First-principles data

Q: What does LDA give for Al$_{5}$Cu(001) surface (P2/m) (6.7 Å film)?
A: The mean distance to the nearest neighbour is 2.709 Å, the distance between the film's outermost nuclei is 4.662 Å and the shortest distance between two atoms is 2.649 Å.

Q: What does PET-OMAD-S (machine-learned potential) give for a neutral H interstitial in Hg2TeSe (P-4m2) (32-atom cell, from the pure elements)?
A: The formation energy is 0.29 eV.

Q: What does PBE+rVV10L give for C54-titanium disilicide?
A: The density of states within about 0.2 eV of the Fermi level is 0.372 states/eV per atom.

Q: What does PBE give for the point defect O$_{\mathrm{F}}$ in InHF$_{2}$ (P4/mmm) (25% O)?
A: The lattice constant a is 4.281 Å, the lattice constant c is 3.742 Å, the mean distance from the doped site to its 2 nearest neighbours is 2.138 Å and the change in volume per atom is 1.511 %.

Q: What does revPBE give for γ''-iron mononitride(110) surface (10.5 Å film) (remark: doubtful)?
A: The density of states within about 0.2 eV of the Fermi level is 0.821 states/eV per atom.

Task: estimate the PBE result for As substituting for Se (site 2 of 5) in Cd4Hg2SSe5 (P3m1) (1 in 15).
Answer: lattice constant a 4.357 Å, lattice constant c 21.53 Å, mean distance from the doped site to its 4 nearest neighbours 2.617 Å and change in volume per atom -0.215 %

Q: What does PBE give for In$_{3}$Sc$_{2}$YN$_{6}$(100) surface (C2/m) (7.0 Å film)?
A: The ionization energy is 4.26 eV.

Task: estimate the PBEsol result for the point defect Co$_{\mathrm{Cu}}$ (site 1 of 2) in kesterite ZnCu$_{2}$GeTe$_{4}$ (under +0.8% of biaxial strain in the (001) plane, 12.5% Co) (remark: doubtful: the moment doesn't fit the electron count, so bands are partly filled on this k-mesh).
Answer: net spin moment of the cell 1.604 μB and largest spin moment on one atom 1.293 μB

Q: What does PBEsol give for RuWP$_{2}$(010) surface (Pmn2$_{1}$) (5.8 Å film)?
A: The mean distance to the nearest neighbour is 2.390 Å, the distance between the film's outermost nuclei is 4.608 Å and the shortest distance between two atoms is 2.384 Å.

Task: estimate the PBE result for the point defect Sb$_{\mathrm{Mo}}$ in 2H-molybdenum diselenide (1 in 8) (remark: doubtful: it includes the strain energy of another functional's geometry).
Answer: substitution energy 4.55 eV

Task: estimate the PET-OMAD-S (machine-learned potential) result for Zr$_{5}$CN$_{4}$(100) surface (C2/m) (14.0 Å film).
Answer: surface energy 2.86 J/m²

Task: estimate the PBE result for cesium triiodide(001) surface (Pnma) (15.7 Å film).
Answer: surface energy 0.05 J/m²

Task: estimate the PBE result for the (110) surface of FeAl (Pm-3m) (4.0 Å film) (remark: doubtful: it includes the strain energy of another functional's geometry).
Answer: surface energy 1.73 J/m²

Task: estimate the PET-OMat-S+D3(BJ) (machine-learned potential) result for BiSb$_{3}$Se$_{2}$Te$_{4}$ (Cm).
Answer: lowest optical phonon at the zone centre (negative if imaginary) 42.23 cm⁻¹

Q: What does PBEsol give for Ga substituting for Ge in SnGe2SiO8 (C2) (1 in 4)?
A: The lattice constant a is 6.835 Å, the lattice constant b is 7.009 Å, the lattice constant c is 7.506 Å, the mean distance from the doped site to its 4 nearest neighbours is 1.838 Å and the change in volume per atom is -2.227 %.

Q: What does r2SCAN give for WSnS4 (Pmma) (remark: doubtful: it includes the strain energy of another functional's geometry)?
A: The formation energy is -0.34 eV per atom.